We ran PBEsol on MoAg (space group Pmma) and found that its formation energy is 0.48 eV per atom.
When InAl2P2N (space group P3m1) is calculated with LDA, the formation energy is -0.50 eV per atom.
We ran PBEsol on ScAg4 (space group I4/m, #87) and found that its formation energy is -0.23 eV per atom.
We ran PBEsol on TaSiAs (space group P4/nmm) and found that its formation energy is -0.58 eV per atom.
We ran r²SCAN+rVV10+SOC on Ag2InAu (space group P4/mmm, #123) and found that its formation energy is -0.12 eV per atom.
We ran SCAN on aluminium phosphate (space group I-4, #82) and found that its formation energy is -2.96 eV per atom. In the lab, AlPO4 (phase not stated) shows a formation enthalpy of -1733.8 kJ/mol (single crystal, 298 K).
When CuPt-type InGaP2 is calculated with PBEsol, the formation energy is -0.27 eV per atom.
When Ca2MoWO8 (space group I-4) is calculated with PBE, the formation energy is -2.60 eV per atom.
We ran PBEsol on HfZrC2 (space group I41/amd) and found that its formation energy is -0.97 eV per atom.
We ran PET-OMAD-S (machine-learned potential) on TaW (space group P4/nmm, #129) and found that its formation energy is -0.06 eV per atom.
When TaRe (space group P4/nmm, #129) is calculated with PBEsol, the formation energy is -0.15 eV per atom.
When HfWAlC (space group P-6m2, #187) is calculated with revPBE, the formation energy is -0.39 eV per atom.